DFT (PBE) run on FeMo₂ (P3̄m1, no. 164), 42% unlike-species pairs, P3̄m1 ordering finished: average DOS within approximately ±0.4 eV of the Fermi level = 0.868 states/eV per atom, spin polarisation near the Fermi level = 10.77 %, max. atomic spin moment ms = 2.210 μB
DFT (PBE) run on GeSn₂N₄ (Pm, no. 6) (remark: doubtful: it includes the strain energy of another functional's geometry) finished: formation energy per atom = 0.26 eV atom⁻¹
MACE-MPA-0 (machine-learned potential) run on Sr₂TiSnO₆ (I4/m, no. 87), under uniaxial strain of +0.8% in the [100] direction finished: min. optical phonon freq. at Γ (imag. as negative) = -56.99 cm^-1
r2SCAN meta-GGA run on SnGeSi₂O₈ (Pm, no. 6), under uniaxial strain of +2.4% in the [001] direction, other dimensions fixed finished: orientationally averaged effective hole mass (harmonic average) = 1.476 m_0, energy relative to the unstrained structure = 5.596 meV/atom, uniaxial normal stress (compression negative) = 8.570 GPa